Simulation summary

| formula | symmetry | system | theory | remark | result |
|---|---|---|---|---|---|
| cobalt zirconium nitride CoZr4N5 | I4/m, no. 87 | nonmagnetic calculation | vdW-DF2 | - | theoretical energy band gap 0.00 eV |
| SrLaLiSTe2 | Cmcm, no. 63 | - | DFT-PBEsol | - | volume per atom 28.2 Å^3/atom |
| Sr2Cu2CoO2S2 | I4/mmm | - | DFT-PBEsol | - | net spin moment 0.21 μ_B/atom |
| VHf3S4Te4 | P3m1, no. 156 | +1.2% [11-20]/[0001] shear strain | mBEEF | - | theoretical energy band gap 0.00 eV |
| Fe-Co-Pd-Au compound Fe2Co2Pd5Au3 | Cm, no. 8 | - | PBEsol+DMFT | - | largest lasting magnetic moment of any d shell in the paramagnetic regime 2.868 μB; largest unscreened (instantaneous) d-shell local moment 2.982 μB |
| La4OsRhFe2Si8 | Cm | - | DFT-r2SCAN | - | a-axis lattice constant 8.465 Å; b 8.186 Å; c-axis lattice parameter 8.849 Å; ρ_calc 6.611 g/cm^3; mean nearest-neighbour (NN) spacing 2.553 Å; angle β between the conventional lattice vectors a and c 103.8 deg |
| CsIF6 | R-3m, no. 166 | - | DFT-PBEsol | - | onset energy of strong light absorption (abs. coeff. 10/μm) 3.958 eV; reflectance (589 nm) 7.629 %; n at 589 nm 1.763; imaginary refractive index (589 nm) 0.000; n at 193 nm 2.021; imaginary refractive index (193 nm) 0.750 |
| LaRhPtSi2 | P4/nmm | - | PBEsol+DMFT | - | largest lasting magnetic moment of any d shell in the paramagnetic regime 0.054 μB; largest unscreened (instantaneous) d-shell local moment 1.193 μB; effective mass enhancement 1.038 |
| vanadium palladium silicide VPdSi | Pnma, no. 62 | - | DFT (LDA) | doubtful: it includes the strain energy of another functional's geometry | formation energy from the elements -0.54 eV/atom |
| gold silver bromide AuAgBr6 | P312, no. 149 | - | DFT-PBEsol | - | formation energy from the elements -0.22 eV/atom |
| Mg3BN3 | P4/mmm | - | MS1 | doubtful | hole effective mass m_h* harmonically averaged over directions 1.024 m₀ |
| BaMoPO6 | P312, no. 149 | - | DFT-r2SCAN | - | a-axis lattice constant 5.009 Å; c-axis lattice parameter 5.663 Å; ρ_calc 4.861 g/cm^3; mean nearest-neighbour (NN) spacing 1.855 Å |
| AgCuCdSiTe4 | I-4, no. 82 | under biaxial strain of +0.8% in the (001) plane | DFT (LDA) | - | energy relative to the unstrained structure 0.621 meV per atom; average of the two in-plane principal stresses (tension taken as positive) 0.450 GPa |
| Ba-In-Pb compound BaIn6Pb2 | P4/mmm, no. 123 | - | PET-OMAD-S (machine-learned potential) | doubtful: it relaxed to a cell whose proportions differ from the given one's by over 8% | bulk modulus K 34 GPa |
| In2Al5As4P3 | R3m | at 1 GPa | r2SCAN+rVV10 | - | theoretical energy band gap 1.03 eV |
| lutetium indium oxide Lu6In2O | Fm-3m, no. 225 | - | AM05 | doubtful: it includes the strain energy of another functional's geometry | formation energy from the elements -0.88 eV/atom |
| Mo-Co-Cu compound Mo4Co3Cu3 | P3m1, no. 156 | - | MACE-MPA-0 (machine-learned potential) | - | lowest ω_opt(Γ) (< 0 if imaginary) -42.38 cm⁻¹ |
| rutile TaO2 | P42/mnm | - | LAK | - | density of states within about 0.2 eV of the Fermi energy 0.345 states/eV per atom |
| magnesium lanthanum lutetium oxide MgLaLuO4 | Aem2, no. 39 | - | DFT-PBEsol | - | theoretical lowest direct bandgap 4.027 eV |
| molybdenum vanadium germanide MoV2Ge | Ama2, no. 40 | - | PET-OMat-S (machine-learned potential) | - | VRH shear modulus G 91.01 GPa; E_VRH 235.0 GPa; ν_VRH 0.291; polycrystalline longitudinal sound velocity 6.220 km s⁻¹; isotropic aggregate V_S 3.376 km s⁻¹; Debye temperature from elastic wave velocities 464.6 K |
| Li2YAsO4 | P2/m, no. 10 | - | DFT-PBEsol | - | formation energy from the elements -2.13 eV/atom |
| tantalum niobium tungsten carbide TaNb2WC4 | R3m, no. 160 | R3m-ordered, unlike-pair fraction 20% | r2SCAN+D3(BJ) | - | density of states within about 0.4 eV of the Fermi energy 0.350 states/eV per atom |
| RbAsCl4 | C2, no. 5 | - | DFT-PBEsol | - | average Cl-site bond length (first coordination sphere) 2.339 Å |
| RhFeNi2O6 | R3 | R3 order with 100% unlike pairs | DFT-PBEsol | - | density of states within about 0.4 eV of the Fermi energy 0.626 states/eV per atom; spin polarisation of the electronic states near the Fermi level -32.56 %; maximum local spin moment 1.410 μB |